4H-SiC (space group P6_3mc), P–Ti complex (P_C–Ti_Si), 4H polytype, charge 0, spin 1/2, on the quasi-cubic site of C and the quasi-cubic site of Si, about Cs symmetry, nucleus: Si with 4 C at 1.84 to 1.94 Å, 2.69 Å from the atom with the most spin, mean of 2 alike
functional: r2SCAN on HSE06 geometries
remark: not fully relaxed
net spin on the atom (in its Voronoi cell): 0.024 electrons

monoclinic HfO2 (space group P21/c), Ca on Hf's site next to Sn on Hf's site, charge -1, spin 1/2, about C1 symmetry, nucleus: Hf with 7 O at 1.98 to 2.32 Å, 2.09 Å from the atom with the most spin
functional: DD-PBE0 on HSE06 geometries
remark: this charge is never the stable one
net spin on the atom (in its Voronoi cell): -0.014 electrons